Computed values

O vacancy with added 2 H near the interface of amorphous HfO2 on monolayer WSe2, distance from interface 1 into the amorphous HfO$_2$: 2.0 Å
functional: r²SCAN+rVV10
remark: one site in one model; one charge is only metastable; the same calculation in HSE06 missed its lab check
defect level (+2/+1) above the valence band edge of monolayer WSe$_2$: 2.03 eV
defect level (+1/0) above the valence band edge of monolayer WSe$_2$: -0.31 eV

interstitial O in amorphous InGaZnO4 of low density (5.24 g/cm³), charge -1, with O bonded to Zn at 1.95 Å, Zn at 1.95 Å, In at 2.11 Å
functional: r2SCAN
remark: a learned potential made the glass
Bader effective charge of that O: -1.26 e

pristine Ru(0001), reaction Ru(tmm)(CO)3 → Ru(tmm)(CO)2* + CO* (Ru(tmm)(CO)3 = tricarbonyl(trimethylenemethane)ruthenium) at a full inhibitor layer of methanesulfonic acid (bound by MeSO3H → CH3SO3* + ½ H2; 5.7 per nm²), less one molecule per cell,, lateral cell area 1.57 nm², under 10 Pa of gas
functional: transition-state theory on r²SCAN+rVV10
remark: not checked against measurements; a structure isn't fully relaxed; a surface atom is drawn up, over an unknown barrier; from a constrained structure, not a true saddle; the final products' energy is unknown; the inhibitors move aside, over an unknown barrier; with estimated vibrations
log10(net TOF / s⁻¹) at 150 °C, without competing reactions: -41.5
log10(net TOF / s⁻¹) at 250 °C, without competing reactions: -33.8
log10(net TOF / s⁻¹) at 350 °C, without competing reactions: -28.5

initially bare m-HfO$_2$($\bar{1}$11) after substitution of 10.7 O/nm² by 2 F per O removed, removal of one surface atom as HfF4(g), surface unit cell of 1.31 nm²
functional: HSE06//r²SCAN+rVV10
remark: not checked against measurements; a rebuilt layer, which a real surface needn't reach; an upper bound
energy cost of removal at the easiest site found, with any ligands abstracted from the surface: 2.55 eV

F/Si(100)-(2×1) (1 ML, one F per dimer atom), Al atom (in CH3AlCl; bonded to C and Cl, and to 2 F of the surface) of reacted AlMe2Cl (split into CH3AlClF (with F from the slab, on F) and CH3 (on Si)), coverage 0.85 × 10¹⁴ cm⁻²
functional: r²SCAN+rVV10
remark: other products may be lower
Al–C bond length: 1.92 angstrom
Al–Cl bond length: 2.14 angstrom
minimum Al–F bond distance to the substrate: 1.69 angstrom
longest Al–F(surf) bond length: 1.92 angstrom
vertical position with respect to the top non-H surface atom prior to adsorption: 0.6 angstrom

H + He system (two neutral atoms in free space), pair potential normalized to the Coulomb repulsion of the bare nuclei, lowest electronic state obtained
functional: scalar-relativistic r²SCAN
remark: not checked against measurements
screening function χ at an internuclear separation of 0.25 Å: 0.340
screening function χ at an internuclear separation of 0.3 Å: 0.280
screening function χ at an internuclear separation of 0.35 Å: 0.235
screening function χ at an internuclear separation of 0.4 Å: 0.201
screening function χ at an internuclear separation of 0.45 Å: 0.176
screening function χ at an internuclear separation of 0.5 Å: 0.156

decomposition of surface-bound BH$_2$I to surface-bound BH$_2$ and iodine adatom on Mo(321)
functional: rev-vdW-DF2
remark: not checked against measurements
reaction energy with each species adsorbed separately: -1.37 eV

amorphous oxide with a metal composition of In:Ga:Zn = 2:3:1, O atom (bonded to 1 In and 2 Ga; 2.83 Å from the defect) at an O vacancy holding one H (charge +1; as H on metal; the missing O was bonded to 1 In and 2 Ga; nearest metals Ga at 1.7 Å, In at 2.0 Å, Ga at 2.8 Å, Ga at 2.9 Å and Ga at 3.3 Å)
functional: LAK on r²SCAN geometries
remark: such values missed their lab check; a learned potential made the glass
¹⁷O quadrupole coupling constant (C_Q): -6.04 MHz

indium arsenide (InAs) (F$\bar{4}$3m), Sb_As at the (111) intrinsic stacking fault, 0 charge state, referenced to the corresponding site in the bulk
functional: r²SCAN (VASP)
remark: not checked against measurements
E$_{site}$ (hexagonal stacking, 0.4 Å from the fault midplane toward the anion face): -0.007 eV
site energy at 3.1 Å from the fault center toward the cation face (hexagonal stacking): -0.004 eV
E$_{site}$ (cubic stacking, 4.0 Å from the fault midplane toward the anion face): -0.002 eV
E$_{site}$ (cubic stacking, 11.1 Å from the fault midplane toward the anion face): 0.000 eV

reaction Ti(CH3CH(CH3)O)(NH2)* → Ti(CH3CH(CH3)OH)(NH)* on N/Ti-terminated TiN(100)
functional: harmonic transition-state theory on rev-vdW-DF2
remark: this method missed its lab check on barriers
log10 of the forward rate constant in s⁻¹ at 200 °C: -11.5
log10 of the forward rate constant in s⁻¹ at 300 °C: -7.1
log10 of the forward rate constant in s⁻¹ at 400 °C: -4.1
log10 of the reverse rate constant in s⁻¹ at 300 °C: 8.4

sapphire (alumina), W$_{\mathrm{Al}}$ defect, neutral defect with 3 unpaired electrons
functional: r2SCAN
distance of the tungsten atom from its nominal lattice position: 0.00 angstrom

amorphous Si3N4 with 4.3 NH2 and 4.3 NH per nm², reaction N-H* + Hf(NMe2)4 → N-Hf(NMe2)3* + HNMe2 (Hf(NMe2)4 = tetrakis(dimethylamido)hafnium) at a full inhibitor layer of trichloro(propyl)silane (bound by Si(nPr)Cl3 + H* → SiC3H7Cl2* + HCl; 2.6 per nm²), 1.16 nm² cell, gas at 10 Pa
functional: transition-state theory on optB88-vdW//r²SCAN+rVV10
remark: not checked against measurements; an unconfirmed saddle; its edge-sharing tetrahedra may be unusually reactive; one patch of a glass that a learned potential made; the separated products may be too high; the slab has a lower form; with estimated vibrations
log10(net TOF / s⁻¹) at 150 °C, without competing reactions: -24.4
log10(net TOF / s⁻¹) at 250 °C, without competing reactions: -21.0
log10(net TOF / s⁻¹) at 350 °C, without competing reactions: -18.7

amorphous SiO2 with 4.1 OH per nm², etch step (*O)3SiF + CF4(g) → (*O)2SiF2 + *OCF3 (CF4 breaking the Si-O back bond), at the Si that starts bonded to F at 1.56, O at 1.61, O at 1.62 and O at 1.63 Å, whose 1.63 Å bond breaks, 1.45 nm² cell
functional: RPBE//r²SCAN+rVV10
remark: not checked against measurements; one patch of a glass that a learned potential made; one site of one small amorphous model; the surface is metastable, as it has a lower form
binding energy of the reactant to the surface (negative if bound): 0.05 eV
E(product) − E(separated reactants): -1.09 eV

HfF4(100) with one added HfF4 unit, reaction Hf(hfac)* + F* + Hhfac(g) → Hf(hfac)2* + HF(g) at the added Hf atom (originally bonded to 6 F), 1.52 nm² cell
functional: HSE06-D3(BJ)//r²SCAN+rVV10
remark: not checked against measurements
ΔE of ligand uptake: -0.50 eV

zinc-blende gallium arsenide, N$_{\mathrm{As}}$-V$_{\mathrm{As}}$, charge 0, spin 1/2, about C1 symmetry, nucleus: Ga with 3 As at 2.49 to 2.60 Å and 1 Ga at 2.90 Å, 4.12 Å from the atom with the most spin
functional: PBEsol on HSE06 geometries
remark: this charge is never the stable one
Voronoi spin population of the atom: 0.034 electrons

aluminum nitride (AlN) (P6$_3$mc), ordered substitutional alloy with Sn occupying 1/8 of the Al sites, hexagonal wurtzite, P3m1-symmetric Al$_7$SnN$_8$ cell with no net charge, stretched along [0001], free of lateral and shear stress
functional: RPBE
σ$_{true}$ (tension, ε = 11.2%): 24.5 GPa
σ$_{true}$ (tension, ε = 11.9%): 24.1 GPa

ZrO$_2$ in the tetragonal P42/nmc structure with Y replacing 6.25% of the cations, charge-balanced by vacancies on 1.56% of the O sites, epitaxial constraint: polar phase (111), biaxial strain +1%, orientation of lowest energy for this phase, 1 SQS, Zr$_{30}$Y$_2$O$_{63}$
functional: LDA
remark: the same calculation in r2SCAN+rVV10 missed its lab check
mean static k value at fixed strain: 37.9
static permittivity normal to the film at fixed strain, with its fourfold axis at about 55° to the film's normal: 30.5
lowest eigenvalue of the clamped static dielectric tensor: 21.9
median principal value of the static relative permittivity tensor, constant strain: 39.2
largest principal static relative permittivity ε^S: 52.6

gas-phase dissociative ionization e⁻ + InMe(vinyl) → In(vinyl) + CH3⁺ + 2 e⁻
functional: CCSD(T)//ωB97X-D3(BJ)
remark: not checked against measurements
thermodynamic threshold (T = 0 K): 10.81 eV

Ni in the Σ5 (001) twist grain boundary of FCC Rh, preferred segregation site, areal solute density 1/0.72 nm⁻²
functional: r2SCAN
shortest Ni–Rh interatomic distance involving the solute: 2.62 angstrom
q$_{Bader}$ of the Ni solute: 0.23 e
μ$_{Hirshfeld}$(Ni solute): 0.68 Bohr magnetons
volume of the Voronoi polyhedron around the Ni solute: 13.1 Å^3

titanium (Ti) (P6$_3$/mmc), H interstitial at the (0001) I2 stacking fault
functional: r2SCAN
nearest-neighbor distance of H at the most stable fault site: 2.085 angstrom
shortest bond length of H in the bulk-like region away from the fault: 2.084 angstrom
defect relaxation volume away from the fault, in the bulk-like region: 1.5 Å^3

Al$_7$BN$_8$ (Cm), Zn$_{\mathrm{Al}}$ defect, atomically ordered alloy, substitution at the 4b Wyckoff site, 4 neighbouring N atoms, average site–N distance 1.90 Å
functional: G₀W₀@r²SCAN + r²SCAN relaxation energies
remark: a charge may not be stable; the host's gap may be too narrow; not converged with the cell's size; not checked against measurements
triple donor level (2+/3+) above E$_v$: 0.25 eV

the gas-phase dissociation SnH2Et2⁺ → SnH2Et + C2H5⁺
functional: ωB97M-V//ωB97X-D3(BJ)
remark: not checked against measurements
dissociation energy (T = 0 K): 2.21 eV

amorphous gallium zinc oxide with an atomic Ga:Zn ratio of 1:1, Zn atom (neighbours O at 1.93, 1.98, 1.99, 2.30 and 2.37 Å; H at 1.68 Å; nearest metal Zn at 3.00 Å; 1.68 Å from the defect) at interstitial H (charge 0; as H on metal; nearest metals Zn at 1.7 Å, Zn at 2.4 Å, Ga at 2.6 Å, Zn at 2.9 Å and Ga at 3.0 Å)
functional: r2SCAN
remark: a learned potential made the glass; the isotropic part lacks core polarization; this form is never the stable one in HSE06
a$_{iso}$(⁶⁷Zn): -51.4 MHz
smallest-magnitude principal value of the ⁶⁷Zn hyperfine tensor: -29.5 MHz
intermediate-magnitude principal value of the ⁶⁷Zn hyperfine tensor: -49.3 MHz
largest-magnitude principal value of the ⁶⁷Zn hyperfine tensor: -75.4 MHz

gaseous Te(iPr)2, name: diisopropyltellurium
functional: CCSD(T)//ωB97X-D3(BJ)
remark: not checked against measurements
vertical IP: 7.55 eV
adiabatic ionization potential: 7.50 eV

electron-induced dipolar dissociation of gaseous InCl$_2$(PH$_3$) into Cl⁻ and InCl(PH$_3$)⁺
functional: ωB97M-V//ωB97X-D3(BJ)
remark: not checked against measurements
thermodynamic threshold (T = 0 K): 6.85 eV

SiH$_2$Cl$_2$(ads) → SiH$_2$Cl(ads) + Cl(ads) on Si-terminated Mo$_5$Si$_3$(110)
functional: optB88-vdW//rev-vdW-DF2
remark: the same calculation in rev-vdW-DF2 missed its lab check; it probably has a faster way to split
E$_a$ from the adsorbed reactant: 1.09 eV
apparent activation energy relative to the gas-phase reactant: -0.18 eV

the gas-phase dissociation SiCl3(dmp) → SiCl2(dmp) + Cl, dmp: 3-dimethylaminopropyl
functional: B2GP-PLYP-D3(BJ)//ωB97X-D3(BJ)
remark: not checked against measurements
bond strength (BDE, 0 K): 4.44 eV

4H-silicon carbide (P6$_3$mc), H$_{\mathrm{i}}$-N$_{\mathrm{i}}$, 4H polytype, charge +1, spin 1/2, about Cs symmetry, nucleus: Si with 4 C at 1.84 to 1.88 Å, 2.65 Å from the atom with the most spin, mean of 2 alike
functional: r²SCAN on HSE06 geometries
remark: the isotropic part lacks core polarization
isotropic part of the ²⁹Si hyperfine tensor: -48.0 MHz
anisotropic ²⁹Si hyperfine constant b (A∥ = a + 2b): -12.2 MHz

amorphous oxide with a metal composition of In:Ga:Zn = 3:2:1, O atom (bonded to 2 In and 1 Ga; to 3 In and 1 Zn without the defect; 2.42 Å from the defect) at an O vacancy (charge +2; the missing O was bonded to 2 In and 2 Ga; nearest metals In at 2.2 Å, Ga at 2.2 Å, Ga at 2.3 Å, In at 2.4 Å and In at 3.0 Å)
functional: HSE06 on r²SCAN geometries
remark: such values missed their lab check; a learned potential made the glass; includes a lasting rearrangement of the glass
¹⁷O quadrupole coupling constant (C_Q): 4.87 MHz

gas-phase reaction GaF3(NHMe2) → GaF3 + HNMe2
functional: a collision-limit estimate on r²SCAN-D4//PBE0-D3(BJ)
remark: not checked against measurements
upper-bound log10 k(p→∞) at 200 °C, with k in s⁻¹: -1.7
upper-bound log10 k(p→∞) at 300 °C, with k in s⁻¹: 1.8
upper-bound log10 k(p→∞) at 400 °C, with k in s⁻¹: 4.2

gas-phase ion-pair formation e⁻ + AsMe2(iPr) → AsMe2⁻ + iPr⁺ + e⁻
functional: B2GP-PLYP-D3(BJ)//ωB97X-D3(BJ)
remark: not checked against measurements
thermodynamic threshold (T = 0 K): 9.24 eV

pristine Co(0001), reaction MoCl5 → MoCl4* + Cl* at a full inhibitor layer of 3-hexyne (bound by hexyne → C6H9* + ½ H2; 3.4 per nm²), lateral cell area 1.47 nm², under 10 Pa of gas
functional: transition-state theory on optB88-vdW//r²SCAN+rVV10
remark: not checked against measurements; a product has no bond to the surface, and might desorb; each molecule is taken to wait as the bound ion; from a constrained structure, not a true saddle; the adsorbed precursor is ionized, so this holds only at about one per cell; the product can fall back, so it assumes a further step that takes 1 s; with estimated vibrations
log10(net TOF / s⁻¹) at 250 °C, without competing reactions: -0.9
log10(net TOF / s⁻¹) at 400 °C, without competing reactions: -2.6
log10(net TOF / s⁻¹) at 550 °C, without competing reactions: -4.7